Compound  Symmetry  Method  Index of refraction (n)  Birefringence
Al2WO6  P-31m  r²SCAN, of the electrons alone, at long wavelengths  2.200  0.161
orthorhombic RbLiBr2  Cmc2_1  r²SCAN, of the electrons alone, at long wavelengths  1.610  0.002
rhombohedral RbCdScTe3  R-3m  r²SCAN, of the electrons alone, at long wavelengths  2.620  0.359
rhombohedral Na2Sr(CO3)2  R3  r²SCAN, of the electrons alone, at long wavelengths  1.552  0.163
hexagonal Tb3CuSnSe7  P6_3  r²SCAN, of the electrons alone, at long wavelengths  2.908  0.006
rhombohedral HoCuSnCl6  R3  PBEsol, of the electrons alone, at long wavelengths  2.031  0.059
RbNbWO6  Imma  r²SCAN, of the electrons alone, at long wavelengths  2.240  0.008
Lu3In3SiF22  Fm-3m  r²SCAN, of the electrons alone, at long wavelengths  1.415  0.000
rhombohedral LuInF6  R-3  r²SCAN, of the electrons alone, at long wavelengths  1.422  0.004
monoclinic Pb2VO2(SeO3)2Cl  P2_1  r²SCAN, of the electrons alone, at long wavelengths  2.143  0.225
monoclinic Mg6V4As2O21  C2/m  r²SCAN, of the electrons alone, at long wavelengths  1.910  0.175
orthorhombic strontium thiocyanate  Pnnm  PBEsol, of the electrons alone, at long wavelengths  1.842  0.579
orthorhombic CuC4N3  Ima2  r²SCAN, of the electrons alone, at long wavelengths  1.976  0.523
tetragonal Ba2CaPbF8  P4/mmm  r²SCAN, of the electrons alone, at long wavelengths  1.576  0.005
tetragonal SrPb2F6  I4/mmm  r²SCAN, of the electrons alone, at long wavelengths  1.681  0.024
tetragonal rhodium orthovanadate  I4_1md  r²SCAN, of the electrons alone, at long wavelengths  3.949  0.242